We ran DFT (r2SCAN) on Zn3Co [I4/mmm] (spin-restricted) and found that its density ρ is 8.52 g/cm³, its E_coh per atom is 2.25 eV atom⁻¹ and its DOS at the Fermi level is 0.49 per eV per atom.